1. amorphous InGaZnO4, In atom (neighbours O at 2.06, 2.12, 2.15, 2.19 and 2.38 Å; nearest metal Ga at 3.06 Å; 5.17 Å from the defect) at an O vacancy (charge +1; the missing O was bonded to 2 In, 1 Ga and 1 Zn; nearest metals In at 2.1 Å, In at 2.2 Å, Ga at 2.4 Å, Zn at 2.5 Å and In at 3.2 Å): HSE06 on r2SCAN geometries (remark: not checked against measurements; a learned potential made the glass; this method's Ga and In couplings were 30 to 70% too small in two measured radicals; the isotropic part lacks core polarization; this form is never the stable one in HSE06) isotropic hyperfine constant A<sub>iso</sub> of ¹¹⁵In 53.0 MHz, principal ¹¹⁵In hyperfine coupling constant of least magnitude 51.4 MHz, principal hyperfine parameter A<sub>ii</sub> of ¹¹⁵In (second largest in magnitude) 51.4 MHz, largest-magnitude eigenvalue of the In-115 hyperfine matrix 56.1 MHz